DFT results

tetragonal In5AsSb4 (space group I-4m2), (100) face, 7.0 Å thick film by PBE => surface energy per unit area 0.4 J/m^2
hexagonal WO3 (space group P6/mmm), (11-20) face, 8.6 Å thick film by PBE (remark: doubtful: it includes the strain energy of another functional's geometry) => surface energy per unit area 1.3 J/m^2